First-principles data

Q: What does r2SCAN meta-GGA give for TaW2MoN4 in P-3m1 (-2.4% biaxial strain in the (0001) plane)?
A: The strain component in the direction normal to (0001) is 1.371 %.